{"formula": "W (110), bare", "case": "reaction [C4H9S]* + Hf(OtBu)4 → OtBu* + [C4H9S]Hf(OtBu)3 (Hf(OtBu)4 = tetrakis(tert-butoxo)hafnium) at a full inhibitor layer of butanethiol (bound by BuSH → C4H9S* + ½ H2; 6.1 per nm²), 1.48 nm² cell, gas at 10 Pa", "xc": "transition-state theory on rev-vdW-DF2//r2SCAN+rVV10", "remark": "not checked against measurements; a surface atom is drawn up, over an unknown barrier; an inhibitor lifts off the surface, over an unknown barrier; from a constrained structure, not a true saddle; with estimated vibrations", "log10 of the rate constant of the reaction from the adsorbed state in s⁻¹ (250 °C)": -78.3}
{"formula": "amorphous HfO2 with a surface F density of 6.7 nm⁻²", "case": "reaction Hf(MeCp)2Me(OMe) → Hf(MeCp)2(OMe)* + Me* (Hf(MeCp)2Me(OMe) = methoxo(methyl)bis(methylcyclopentadienyl)hafnium), 1.19 nm² cell, gas at 10 Pa", "xc": "transition-state theory on rev-vdW-DF2//r2SCAN+rVV10", "remark": "this method missed its lab check on sticking probabilities; a lower path may exist; crowded by its periodic images; one patch of a glass that a learned potential made; the slab has a lower form", "log10 of the rate constant of the reaction from the adsorbed state in s⁻¹ (250 °C)": 5.1}